Formula & System & Method & Remark & Core-level Hf 4f7/2 binding energy (from the vacuum level of the adsorbate-free surface, calibrated to one measured line) [eV] \\
\hline
a-HfO$_2$ functionalized with OH at 6.7 groups/nm² & surface Hf atom (bonded to 6 O, and to N of the adsorbate; 3.2 Å below the adsorbate-free surface's top heavy atom) beside intact adsorbed SiH3(NMe2), at a coverage of 0.84/nm² & HSE06 ΔSCF on r2SCAN+rVV10 geometries & its lab check passed, but had no case like this; one small patch, and a learned potential made the glass; its calibration, in a metal, may not carry over; less sure for a transition metal in a compound & 20.76 \\